Computed values

compound; symmetry; case; functional; theoretical E_gap [eV]
orthorhombic Mg1 S3 Zn2; Cmc2₁; -; LDA; 2.43
tetragonal Co2 Sb2 Sr1 (1 0 0); I4/mmm; film thickness 8.6 Å; HSE06; 0.00
hexagonal Al3 Ni1 Y3 Zn2 (101̄0); P6̄2m; film thickness 18.0 Å; HSE06; 0.00
orthorhombic Ag2 Ge1 S1 Te2 (0 1 0); Cmc2₁; film thickness 3.6 Å; HSE06; 2.27